Relaxed structures from a DFT study of the reaction WF6* → WF5* + F* on Si-terminated tetragonal WSi2(112) precovered with 4.8 I per nm²

They can include metastable forms and reference structures, such as a clean host or a free molecule. Learned potentials proposed many of the starting structures, and made any amorphous part.

A slab (I6Si60W24), relaxed in rev-vdW-DF2 with the first 48 atoms held:
90
Lattice="12.8777 0 0 -3.2607 9.6582 0 0 0 30" pbc="T T F"
Si 3.079 3.092 6
Si 9.518 3.092 6
Si -0.154 6.311 6
Si 6.285 6.311 6
Si 3.051 9.531 6
Si 9.49 9.531 6
Si 5.51 2.3 6.67
Si 11.949 2.3 6.67
Si 2.276 5.519 6.67
Si 8.715 5.519 6.67
Si -0.957 8.739 6.67
Si 5.482 8.739 6.67
W 1.479 1.485 7.321
W 7.918 1.485 7.321
W 4.685 4.705 7.321
W 11.124 4.705 7.321
W 1.451 7.924 7.321
W 7.89 7.924 7.321
Si 3.887 0.671 7.973
Si 10.326 0.671 7.973
Si 0.654 3.89 7.973
Si 7.093 3.89 7.973
Si 3.86 7.109 7.973
Si 10.299 7.109 7.973
Si 3.085 3.098 8.643
Si 9.524 3.098 8.643
Si -0.148 6.317 8.643
Si 6.29 6.317 8.643
Si 3.057 9.537 8.643
Si 9.496 9.537 8.643
W 5.493 2.283 9.294
W 11.932 2.283 9.294
W 2.26 5.503 9.294
W 8.699 5.503 9.294
W -0.973 8.722 9.294
W 5.465 8.722 9.294
Si 1.462 1.468 9.946
Si 7.901 1.468 9.946
Si 4.668 4.688 9.946
Si 11.107 4.688 9.946
Si 1.435 7.907 9.946
Si 7.874 7.907 9.946
Si 3.893 0.676 10.616
Si 10.332 0.676 10.616
Si 0.66 3.896 10.616
Si 7.099 3.896 10.616
Si 3.866 7.115 10.616
Si 10.304 7.115 10.616
W 3.084 3.106 11.267
W 9.521 3.097 11.257
W -0.147 6.312 11.257
W 6.269 6.323 11.278
W 3.064 9.514 11.271
W 9.494 9.529 11.259
Si 2.259 5.542 11.848
Si 5.51 2.305 11.881
Si 11.946 2.294 11.866
Si 8.717 5.516 11.877
Si -0.95 8.734 11.876
Si 5.468 8.742 11.881
Si 1.448 1.449 12.777
Si 7.916 1.459 12.784
Si 4.682 4.675 12.772
Si 11.095 4.673 12.781
Si 1.425 7.887 12.826
Si 7.892 7.904 12.752
W 3.911 0.684 13.141
W 10.364 0.698 13.132
W 0.654 3.895 13.132
W 7.121 3.912 13.148
W 10.321 7.126 13.144
W 3.884 7.142 13.281
Si 3.088 2.966 13.883
Si 9.5 3.042 13.879
Si -0.191 6.263 13.875
Si 6.317 6.252 13.885
Si 3.041 9.514 13.867
Si 9.48 9.486 13.884
Si 2.424 5.246 14.288
Si 5.754 2.201 14.504
Si 12.044 2.292 14.475
Si 8.872 5.481 14.495
Si -0.856 8.726 14.482
Si 5.831 8.654 14.482
I 3.294 6.546 16.245
I 5.639 2.226 16.998
I -0.697 2.367 16.966
I 8.845 5.462 16.987
I -0.825 8.687 16.979
I 5.948 8.919 16.971
